## chalcopyrite ZnSiAs2
GGA-PBEsol results
bulk modulus B0: 75 GPa

## VSiC2 (P3m1)
MACE-MPA-0 (machine-learned potential) results
bulk modulus B0: 160 GPa

## SnGe3Se8 (P-4)
PET-MAD-S 1.6 (machine-learned potential) results
bulk modulus B0: 19 GPa

## Na2TaNbO6 (R3)
GGA-PBEsol results
bulk modulus B0: 128 GPa